Formula, System, Method, Remark, Saddle-point energy relative to the separated reactants [eV], Energy barrier of the reverse step [eV]
"hydroxylated α-Al2O3(0001), with 15.3 bridging OH per nm²", "reaction O-AlEt2* + O3 → O-AlEt(CH2CH2-OOOH)* (oxidant's insertion; following O-H* + AlEt3 → O-AlEt2* + C2H6; the grafted Al is bonded to one O and one OH of the surface), 1.37 nm² cell", HSE06-D3(BJ)//r2SCAN+rVV10, not checked against measurements; a barrierless path may exist; a lower path may exist; one determinant describes ozone poorly, -0.05, 2.27